Crystal	Symmetry	System	Method	Remark	Result
MgCdTe2	Cm	-	r²SCAN0	-	calculated Eg^dir 3.239 eV
C4H6N4O3S2	P-1	at 2 GPa	HSE06+D3(BJ)	doubtful: the cell isn't fully relaxed	calculated Eg^dir 4.420 eV; mh* (harmonic average over directions) 5.610 m₀
C8H4N2O2	P21/c	-	GW (G0W0 from r²SCAN)	-	calculated Eg^dir 5.728 eV
CaSnI4	C2/m	-	DD-RSH-CAM	-	calculated Eg^dir 3.413 eV